First-principles data

benzaldehyde adsorbed on W(110), with half a layer of O in threefold hollows (2×1), coverage 0.88 per nm², intact / vdW-DF2 / shortest bond from adsorbate O to surface W 2.11 Å